Calculated properties

TaN [P-62m], Zn_i diffusion by RPBE on r2SCAN geometries (remark: not checked against measurements) -> migration barrier (along [001]) 2.57 eV, migration barrier (in all three dimensions) 2.73 eV, energy of the true interstitial above the lowest form, where it takes a host atom's site 1.24 eV, migration barrier as a true interstitial, never resting on a host atom's site 1.33 eV
gaseous SiH3(iPr), name: isopropylsilane by binary-encounter-Bethe (BEB) theory on G0W0 levels//ωB97X-D3(BJ) (remark: not checked against measurements) -> electron energy at the peak of the ionization cross section 68 eV
LaAlO3 glass, reaction La-O + HCl → La-Cl + H-O of one molecule with one La-O bond, for cleavage of one typical La–O bond of length 2.67 Å, La center bound to 7 O, departing O bound to 1 Al and 3 La, angles at O of 100°, 102° and 103° to the bond by PBE0-D3(BJ) on r2SCAN+rVV10 geometries (remark: a learned potential made the glass) -> calculated gap of the cell at Γ (before the molecule comes) 6.00 eV
Ru(hfac)2(CO)2 adsorbed on Ru(0001) precovered with 12.6 Si per nm², 1.59 nm² cell, hfac: hexafluoroacetylacetonate by rev-vdW-DF2 (remark: an adsorbed state may be short-lived; the layer has a lower arrangement that the search missed; the search may have missed a lower arrangement of the layer) -> shortest bond from adsorbate C to surface Si 1.98 Å, shortest bond from adsorbate O to surface Si 1.67 Å, longest Ru-C bond length within the adsorbate 2.02 Å, longest C-O bond length within the adsorbate 1.44 Å, longest Ru-O bond length within the adsorbate 2.13 Å, longest C-C bond length within the adsorbate 1.54 Å
bixbyite In2O3, Hf atom occupying an In lattice site adjacent to a N atom occupying an O lattice site, ground-state structure at each charge state q by DFT-HSE06 (remark: the pair may not be bound; not checked against measurements) -> lowest principal value of the elastic dipole (positive if it expands the crystal) (charge +2, Fermi level at the valence band top) -0.3 eV, middle principal value of the elastic dipole (positive if it expands the crystal) (charge +2, Fermi level at the valence band top) 4.1 eV, highest principal value of the elastic dipole (positive if it expands the crystal) (charge +2, Fermi level at the valence band top) 8.3 eV
Ge(100)-(2×1) surface made up of H–Ge–Ge–OH dimers with all OH groups on one side of the row, band of the antisymmetric Hf-N stretch of N bonded to two C and Hf (mixed with the N-C stretch of CH2 bonded to C and N; rock of CH3 bonded to N; one mode per cell) at the reacting site after the step O-H* + Hf(NEtMe)4 → O-Hf(NEtMe)3* + HNEtMe, cell area 1.3 nm² by rev-vdW-DF2 (remark: the product may have lower forms) -> harmonic wavenumber 499 cm-1
alpha-quartz SiO2 [P3221], Ge atom occupying a Si lattice site adjacent to a Li interstitial defect, q = 0, S = 1/2, approximately C1 symmetry by DD-PBE0 on HSE06 geometries (remark: this charge is never the stable one) -> net spin on all the Ge atoms 0.48 electrons, net spin on all the Li atoms 0.00 electrons, net spin on all the O atoms 0.51 electrons, net spin on all the Si atoms 0.01 electrons
4H-SiC, Ti atom occupying a Si lattice site adjacent to an O interstitial defect, 4H polytype, charge +1, spin 1/2, on the quasi-cubic site of Si, about Cs symmetry, nucleus: Si with 4 C at 1.84 to 1.88 Å, 1.84 Å from the atom with the most spin, mean of 2 alike by DFT-HSE06 -> net spin on the atom (in its Voronoi cell) 0.003 electrons, net s spin on the atom (in its PAW sphere) -0.003 electrons, net p spin on the atom (in its PAW sphere) -0.008 electrons, net d spin on the atom (in its PAW sphere) 0.009 electrons
HfZrO4 [Pc], F atom occupying an O lattice site adjacent to a La atom occupying a Hf lattice site, polar orthorhombic phase, Hf and Zr in alternate (001) planes, charge +1, spin 1/2, on the O site with 1 Hf and 2 Zr at a mean 2.11 Å, about C1 symmetry, nucleus: Zr with 7 O at 2.02 to 2.29 Å, 4.02 Å from the atom with the most spin by DD-PBE0 on HSE06 geometries (remark: a lower, rearranged state exists) -> quadrupole coupling eQVzz/h of ⁹¹Zr 24.1 MHz, net spin on the atom (in its Voronoi cell) 0.008 electrons
polar Pca2_1 Hf0.5Zr0.5O2(111) slab between the (0001) faces of two ruthenium electrodes shorted together, 6 cation planes thick, ordered alloy, hcp Ru strained to fit the film, abrupt single-domain model, polarization counted from cubic fluorite, with Mg in place of all the outermost cations and 1 O removed for each outermost cation at its top interface, polarized away from the top interface, at the interface that the polarization points toward by r2SCAN+rVV10 (remark: not checked against measurements) -> areal density of contacts from the film's Hf to the electrode's Ru 13.3 per nm², shortest length of contacts from the film's Hf to the electrode's Ru 3.01 Å, mean length of contacts from the film's Hf to the electrode's Ru 3.33 Å
[Mo(H3SiO4)(OH)3(H2O)] in aqueous solution, trigonal bipyramidal, triplet, ligand bound by 1 O, protonated at O ×3; ligand, in any protonation state: silicate by ωB97M-V/SMD//B3LYP-D4 with 12 explicit outer waters -> total intrinsic atomic orbital charge on the outer waters 0.20 e
an O vacancy near the interface of amorphous HfO2 on amorphous Al2O3, 1.9 Å into the amorphous Al2O3 from interface 1, at a site bonded to 3 Al by TASK (remark: one site in one model; not converged with the cell's size; a lower structure may be missing; the same calculation in HSE06 missed its lab check) -> transition level above valence band of amorphous HfO2 (+2/0) 3.56 eV
amorphous In-Ga-Zn oxide (In:Ga:Zn = 1:4:1), Ga atom (bonded to 5 O; 3.86 Å from the defect) at an O vacancy holding one H (charge -1; as H on metal; the missing O was bonded to 1 In, 2 Ga and 1 Zn; nearest metals Zn at 2.1 Å, In at 2.2 Å, Ga at 2.2 Å, Ga at 2.8 Å and Zn at 3.1 Å) by DFT-r2SCAN (remark: such values missed their lab check; a learned potential made the glass; it may ionize in a larger cell; metals trap two of the electrons, and in HSE06 such forms are almost never as stable as charge +1) -> quadrupole coupling C_Q of ⁷¹Ga -21.3 MHz, field-gradient asymmetry η 0.66
scission of surface-bound HCOOH into surface-bound HCO and OH on Mo(110) predosed with O to 10.7 atoms/nm², surface cell area 1.12 nm² by r2SCAN+rVV10//rev-vdW-DF2 (remark: the same calculation in rev-vdW-DF2 missed its lab check on clean surfaces' barriers; the layer has a lower arrangement that the search missed; the barrier may be far too high, as the path may not begin at the reactant's lowest pose; counts from the reactant's rearranged layer; the top may be too high, as its layer is in a higher form than the reactant's) -> energy of the transition state less that on the clean surface, both relative to the gas 0.78 eV
fluorinated monoclinic HfO2(-111), with 18.3 F per nm², after adding 3.1 HF per nm², one impact of a neutral 25 eV Ar atom, perpendicular incidence, target point 0.1 Å from the highest Hf, line 0.82 Å from F lying 1.7 Å above the top and 0.10 Å from Hf lying at the top, substrate at 0 K, depth zero at the host's highest atom and negative above it by r2SCAN molecular dynamics (remark: one trajectory, not a mean) -> depth of the projectile (at 53 fs) -1.62 Å, depth of the projectile (at 64.9 fs) -1.77 Å, depth of the projectile (at 76.9 fs) -1.97 Å, depth of the projectile (at 88.9 fs) -2.17 Å
amorphous In-Zn mixed oxide with a molar In-to-Zn ratio of 2:1, Zn atom (bonded to 4 O; 3.94 Å from the defect) at an O vacancy holding one H (charge +1; as H on metal; the missing O was bonded to 3 In and 1 Zn; nearest metals In at 2.3 Å, In at 2.4 Å, In at 2.4 Å, Zn at 2.7 Å and In at 2.9 Å) by HSE06 on r2SCAN geometries (remark: such values missed their lab check; a learned potential made the glass; the structure isn't a minimum in HSE06; includes a lasting rearrangement of the glass) -> quadrupole coupling C_Q of ⁶⁷Zn 45.4 MHz
(0001)-oriented beta-Si3N4 with surface concentrations of 6.0 NH2/nm2 and 6.0 NH/nm2, reaction N-SiH2(NEt2)* + N2H4 → N-SiH2(NHNH2)* + HNEt2 (co-reactant's ligand exchange; following N-H* + SiH2(NEt2)2 → N-SiH2(NEt2)* + HNEt2; the grafted Si is bonded to one NH of the surface), 1.50 nm² supercell by transition-state theory on r2SCAN+rVV10 (remark: this method missed its lab check on barriers) -> log10 of the rate constant of crossing the barrier in s⁻¹ (from the adsorbed state, 300 °C) 0.0, log10 of the rate constant of crossing the barrier in s⁻¹ (from the adsorbed state, 400 °C) 1.8
oxygen vacancy with 2 incorporated hydrogen atoms near the interface of amorphous Al2O3 on amorphous SiO2, 0.5 angstroms inside the SiO2 (amorphous) from interface 1 by DFT-HSE06 (remark: one site in one model; includes a wider rearrangement of the stack; not checked against measurements) -> passivation reaction energy (negative if exothermic) exchanging atoms with H2 molecules (Fermi level at mid-gap of amorphous Al2O3) -0.56 eV
C GB diffusion in fcc Cu (along the Σ7 (321)[-111] symmetric tilt GB) by RPBE (remark: the same calculation in r2SCAN missed its lab check) -> migration barrier of the interstitial C (along [-111]) 0.63 eV, migration barrier of the interstitial C (along [1-45]) 0.63 eV
OH-covered m-ZrO2(001) with 7.5 nm⁻² bridge-bonded OH, after one-for-one F-for-OH exchange of 7.5 OH nm⁻², reaction OH(surface) + HF(g) → F(surface) + H2O(g), 1.07 nm² surface cell by HSE06//r2SCAN+rVV10 (remark: not checked against measurements) -> mean reaction energy (from zero up to this coverage) -0.44 eV, mean reaction energy (from 5.6 per nm² up to this coverage) -0.40 eV
monoclinic Ga2O3, vanadium atom occupying a Ga lattice site, Ga site surrounded by 6 O atoms averaging 2.00 Å away, m_tot(q = +1) = 1 μB, m_tot(q = 0) = 2 μB by r2SCAN + one-dimensional multiphonon theory with HSE06 coupling (remark: the host also self-traps holes; other routes probably dominate; such values missed their lab check badly, and real capture can be far faster) -> direct multiphonon capture cross-section at 300 K (hole capture at charge 0) 5.5e-21 cm²
c-Si, B substitutional adjacent to a Cr interstitial defect, M_tot = 4 μ_B at q = +1, M_tot = 5 μ_B at q = 0 by DFT-HSE06 -> mass-weighted displacement ΔQ between the charge states (+1/0) 0.68 amu^½ Å, largest displacement of an atom between the charge states (+1/0) 0.04 Å
Ge (Fd-3m) with Mg on 3.12% of the Ge sites (1.4×10²¹ cm⁻³), periodic array of neutral dopants, at the undoped r2SCAN lattice, no spin-orbit coupling, conduction band edge taken at L by TASK on r2SCAN geometries (remark: not checked against measurements) -> shift on doping of the lowest level into which the conduction band edge splits 0.085 eV, spectral weight of the lowest level into which the conduction band edge splits 70 %, shift on doping of the second-lowest level into which the conduction band edge splits 0.590 eV, spectral weight of the second-lowest level into which the conduction band edge splits 11 %
single B adatom on the Nb(110) surface by RPBE (remark: the same calculation in r2SCAN+rVV10 missed its lab check on barriers; the adatom is metastable, as it's lower once it enters or rearranges the surface; it may sink or react before it hops) -> hopping diffusion barrier in the easiest direction 1.170 eV